Computed values

Pd$_{6}$Ge$_{2}$Sb (No. 157), Ga substituting for Sb, on 1 of 6 sublattice sites by PBEsol -> DOS near E$_{F}$ (about ±0.4 eV) 0.214 states/eV per atom
BaAg$_{2}$Zn$_{2}$ (No. 139) by r2SCAN+SOC -> DOS near E$_{F}$ (about ±0.2 eV) 0.439 states/eV per atom
cuprite (copper(I) oxide) by r2SCANh -> calculated widest gap in the density of states around E$_{F}$ 1.659 eV, calculated highest occupied to lowest unoccupied eigenvalue gap 1.659 eV; vs lab value: band gap 2.06 eV (cuprite)
YbPdZn (No. 62), (001) face, 15.6 Å slab by PET-OMat-S (machine-learned potential) -> γ$_{surf}$ 1.21 J/m^2